Crystal, Case, Theory, Remark, Result
reaction Ru(MeCp)2* + H* → Ru(MeCp)* + MeCpH* on Ru(0001), MeCpH: 1-methylcyclopentadiene, harmonic transition-state theory on rev-vdW-DF2, "this method missed its lab check on barriers; the path may rise further; only an estimate, as no saddle converged", "log10 of the forward reaction rate per site in s⁻¹ at unit coverages and 200 °C -1.3; log10 of the forward reaction rate per site in s⁻¹ at unit coverages and 300 °C 1.2; log10 of the forward reaction rate per site in s⁻¹ at unit coverages and 400 °C 3.0; lg(k_rev/s⁻¹) at 300 °C, site-normalised, unit coverages -12.0"
"HCOOH(ads) → HCO(ads) + OH(ads) on Cl-covered Mo(110), initial Cl coverage 5.3 atoms nm⁻²", 1.12 nm² cell, harmonic transition-state theory on RPBE//rev-vdW-DF2, "the layer rearranges into a higher form than its reference, and a lower one may exist", "log10 of the forward rate coefficient in s⁻¹ at 200 °C 10.5; log10 of the forward rate coefficient in s⁻¹ at 300 °C 11.0; log10 of the forward rate coefficient in s⁻¹ at 400 °C 11.3; lg(k_rev/s⁻¹) at 300 °C, site-normalised, unit coverages -0.1"